First-principles data

At the optB88-vdW//r2SCAN+rVV10 level, the reaction Hf(OiPr)4 → Hf(OiPr)3* + OiPr* (Hf(OiPr)4 = tetraisopropoxohafnium) on amorphous Ta2O5 with 4.7 OH per nm² (1.27 nm² cell) (remark: r2SCAN+rVV10 missed its lab check on barriers; crowded by its periodic images; one patch of a glass that a learned potential made; the adsorbed molecule has a nearly broken bond; the saddle may be that of another motion; the slab has a lower form) shows a transition-state energy relative to the adsorbed state of 0.87 eV. At the DFT-HSE06 level, interstitial C near the interface of SiO2 on the polar faces of 4H-SiC (0.9 Å into the amorphous SiO2 from interface 1, the Si face, (0001), of 4H-SiC against SiO2, bonded to 1 C + 1 O + 1 Si at charge +2, bonded to 1 C + 2 Si at charge -2) (remark: one site in one model; the defect moves or rebonds away from this site; this method missed its lab check) shows a spacing of the (q/q−1) and (q+1/q) charge transition levels, U_eff = ε(q/q−1) − ε(q+1/q), at q = +1 of 0.62 eV, a spacing of the (q/q−1) and (q+1/q) charge transition levels, U_eff = ε(q/q−1) − ε(q+1/q), at q = 0 of 0.72 eV and a spacing of the (q/q−1) and (q+1/q) charge transition levels, U_eff = ε(q/q−1) − ε(q+1/q), at q = -1 of 0.78 eV. At the DFT-r2SCAN level, substitutional Cr on the Zr site in monoclinic zirconia (net spin moment: 0 μB for charge +2, 1 μB for charge +1) (remark: the same atoms are lower as another defect; the spin is unsure; a lower electronic state was found; such values missed their lab check) shows a photoluminescence linewidth at 0 K for recombination of a conduction-band electron with the defect in charge state +2 of 0.52 eV. At the transition-state theory on optB88-vdW//r2SCAN+rVV10 level, the reaction HfCp(NMe2)3 → C11H22HfN3* + H* (by C-H scission; HfCp(NMe2)3 = (cyclopentadienyl)tris(dimethylamido)hafnium) at a full inhibitor layer of acetic acid (bound by AcOH → C2H3O2* + ½ H2; 7.4 per nm²), less one molecule per cell, on bare W(110) surface (cell footprint 1.48 nm², gas pressure set to 10 Pa) (remark: not checked against measurements; a product has no bond to the surface, and might desorb; with estimated vibrations) shows a log10 of the reverse rate constant in s⁻¹ at 250 °C of -0.4. At the PBE0-D3(BJ)//ωB97X-D3(BJ) level, the gas-phase dissociative electron attachment e⁻ + SnMe3(NCO) → SnMe2(NCO)⁻ + CH3 (remark: not checked against measurements) shows a minimum energy thermochemically required for the reaction at 0 K of 0.53 eV. At the B2GP-PLYP-D3(BJ)//ωB97X-D3(BJ) level, the gas-phase dissociative ionization e⁻ + V(NEtMe)3 → V(NEtMe)2 + NEtMe⁺ (rearranged) + 2 e⁻ (remark: not checked against measurements) shows a minimum energy thermochemically required for the reaction at 0 K of 8.37 eV. At the DFT-HSE06 level, a Si vacancy in HfSiO4 (hafnium silicate) in I41/amd (net spin moment: 2 μB for charge 0, 1 μB for charge -1) (remark: the same atoms are lower as another defect; such values missed their lab check) shows a photoluminescence linewidth at 0 K for recombination of a conduction-band electron with the defect in charge state 0 of 0.62 eV and a photoluminescence linewidth at 0 K for recombination of a valence-band hole with the defect in charge state -1 of 0.53 eV. According to CCSD(T)//ωB97X-D3(BJ), the dissociation of MoH6 into MoH5 and H in the gas phase (remark: not checked against measurements) has a bond dissociation energy D_0 of 2.62 eV. According to r2SCAN+rVV10 on rescaled r2SCAN geometries, C in an interstitial position in Ru (ruthenium) in P63/mmc (energetically favored site, carbon surrounded by 6 Ru, supplied by CH4 decomposition giving off H2) (remark: the same calculation in r2SCAN missed its lab check on heats of solution) has a solution energy without ZPE correction of 2.90 eV and an impurity solution energy after r2SCAN zero-point correction of 2.35 eV. At the r2SCAN+rVV10//rev-vdW-DF2 level, SiH(CH3)2_ads on molybdenum (110) (remark: the same calculation in rev-vdW-DF2 missed its lab check) shows a formation energy relative to CH4(g), SiH4(g) and H2(g) of -1.42 eV. According to DFT-HSE06, interstitial H near the interface of amorphous HfO2 on amorphous In3GaZn2O8 (5.6 Å into the amorphous HfO2 from interface 2, bonded to 1 Hf + 1 O at charge +1, bonded to 2 Hf at charge -1) (remark: one site in one model; shallow levels aren't counted) has a charge state stable throughout the band gap of amorphous In3GaZn2O8 of 1 e. According to optB88-vdW//r2SCAN+rVV10, the reaction SiCl4 → SiCl3* + Cl* on dried amorphous SiO2 with 1.4 × 10¹⁴ free OH/cm² and strained, exposed surface Si (1.45 nm² periodic slab model) (remark: r2SCAN+rVV10 missed its lab check on barriers; one patch of a glass that a learned potential made; the slab has a lower form) has a transition-state energy relative to the adsorbed state of 1.09 eV and a transition-state energy relative to the separated reactants of 0.35 eV. At the r2SCAN on r2SCAN+rVV10 geometries level, a surface Al atom (bonded to 6 Ni and 4 Al, and to C of the adsorbate; level with the adsorbate-free surface's top heavy atom) beside reacted GaMe3 (split into C2H6Ga (on Ni) and CH3 (on Al and Ni)) on clean NiAl(110) surface (surface concentration Γ = 1.08 nm⁻²) (remark: other products may be lower) shows a Q_Bader of Al (ground state) of 1.78 e and a Q_Bader of Al (final state, incl. core-hole charge) of 0.30 e. At the B3LYP-D4/C-PCM level, the aqueous oxidation of the Si-Si bond of SiH2(SiH3)-SiH3 (a cluster model of silicon) by HOCl (3 further explicit waters, etchant at 1 mol/L, one-step oxidation) (remark: this method missed its lab check) shows a free-energy increase ΔG at 25 °C between the two states identified by ωB97M-V as setting the barrier of 99.8 kJ mol⁻¹. At the PBEsol (partly with r2SCAN force constants) + T-matrix and Boltzmann transport level, Zn in an interstitial position in GaP (gallium phosphide) (defects of charge +2 at 1 × 10²⁰ cm⁻³, no scattering by free electrons or holes) (remark: the same calculation in r2SCAN missed its lab check on dopants that give free carriers; the defect's scattering is probably a little low) shows an average phonon-defect scattering rate at 0.5 THz due to force-constant changes only of 0.0030 ns⁻¹, an average phonon-defect scattering rate at 1 THz due to force-constant changes only of 0.070 ns⁻¹, an average phonon-defect scattering rate at 1.5 THz due to force-constant changes only of 0.79 ns⁻¹, an average phonon-defect scattering rate at 2 THz due to force-constant changes only of 12 ns⁻¹ and an average phonon-defect scattering rate at 3 THz due to force-constant changes only of 50 ns⁻¹. At the PBEsol on rescaled r2SCAN geometries level, a free-standing 1.28 nm thick (100) film of NiSi in Pnma (20 atomic layers, both faces Si-terminated and cut 0.87 Å above the next Ni layer, 300 K, current along [010]) (remark: not checked against measurements) shows a width-normalised ballistic conductance for a chemical potential shift of -0.2 eV of 10.3 G₀/nm, a width-normalised ballistic conductance for a chemical potential shift of -0.1 eV of 9.99 G₀/nm, a width-normalised ballistic conductance for a chemical potential shift of +0.1 eV of 7.92 G₀/nm and a width-normalised ballistic conductance for a chemical potential shift of +0.2 eV of 8.56 G₀/nm.